According to HISS, P at the Al position in wurtzite aluminum nitride [P63mc] (spin-polarized, total moment 1 μB at charge state -1 and 0 μB at charge state -2) (remark: one charge is never the lowest (negative U); such values missed their lab check) has a full width at half maximum of the emission band at 0 K for hole capture at charge -2 of 0.58 eV.
At the r2SCAN on HSE06 geometries level, a S–Nb defect pair (S(O)–Nb(Hf)) in m-hafnium dioxide (charge -1, spin 1, on the O site with 3 Hf at a mean 2.08 Å, about C1 symmetry, nucleus: Hf with 6 O at 2.04 to 2.34 Å and 1 S at 2.37 Å, 4.41 Å from the atom with the most spin) (remark: hardly checked against measurements for such a metal; the isotropic part lacks core polarization) shows a Hf-177 isotropic HFCC of 9.54 MHz and a dipolar ¹⁷⁷Hf hyperfine coupling constant T (A∥ = a_iso + 2T) of 0.65 MHz.
At the r2SCAN+rVV10 level, the reaction SiH2I2(g) → SiH2I* + I* (dissociative adsorption; SiH2I goes to the Si rest atom and I to the Si adatom) at an adatom and the nearest rest atom (bare Si and bare Si) on clean Si(111)-2×2 with adatoms (1.54 nm² cell) shows a ZPE(TS) − ZPE(adsorbed state) of -0.01 eV, a change in the transition-state energy on including ZPE, versus separated reactants of -0.01 eV, a ZPE correction to the adsorption energy of the unreacted adsorbed state of 0.01 eV and a zero-point energy correction to the reaction energy from the separated reactants to the product of 0.03 eV.
According to PBEsol at r2SCAN's lattice, a Sc–P defect pair (Sc(Si)–P(C)) in 4H-silicon carbide [P63mc] (4H polytype, charge 0, C3v symmetry, atom: the defect's P, with 3 Si and 1 Sc as neighbours) has an Einstein frequency along the stiffest axis (all other atoms fixed) of 444 cm-1.
According to r2SCAN+rVV10//rev-vdW-DF2, the reaction Ru(acac)3(g) + 5 O3(g) → Ru(s) + 6 CO2(g) + 9 CO(g) + 21/2 H2(g) (acac: acetylacetonate) (remark: this method missed its lab check, putting depositions too far uphill) has a reaction energy from total electronic energies of -23.62 eV, a reaction free energy at 200 °C with each gas at 1 bar of -38.92 eV, a reaction free energy at 300 °C with each gas at 1 bar of -41.61 eV and a reaction free energy at 400 °C with each gas at 1 bar of -44.30 eV.
At the ωB97M-V//ωB97X-D3(BJ) (ωB97X-V for some structures) level, the oxidative addition reaction Ru(C6H6) + CH4 → RuH(C6H6)(CH3) in the gas phase (remark: this method missed its lab check on activation energies; spin-contaminated; a lower saddle may exist; a far lower saddle may exist) shows a TS enthalpy at 298 K relative to separated reactants (singlet pathway, step 1 of 2) of 8.2 kJ mol⁻¹.
At the r2SCAN+rVV10 level, a free-standing (100) slab of antipolar orthorhombic (Pbca) Hf0.5Zr0.5O2 with 6 cation layers ((hkl) in the 10.0 × 5.2 × 5.1 Å cell setting, Hf/Zr ordered in alternate planes, in-plane ε_xx = ε_yy = -1.5%, no adsorbates) (remark: not checked against measurements; it may have no barrier to the lower form; only metastable) shows a surface stress along the 4.99 Å cell edge (tensile positive) of 1.56 N/m, a surface stress perpendicular to the 4.99 Å cell edge (tensile positive) of 4.11 N/m and a magnitude of the surface shear stress along the 4.99 Å cell edge of 2.87 N/m.
At the r2SCAN meta-GGA level, a F–C defect pair (F(i)–C(Ge)) in diamond-cubic germanium (at the measured lattice, charge -1, C2v symmetry, local vibrational mode: the 2nd highest of 3) (remark: the cell may be too small) shows a Δω_harm (¹²C→¹³C at defect C) of -19.3 cm-1.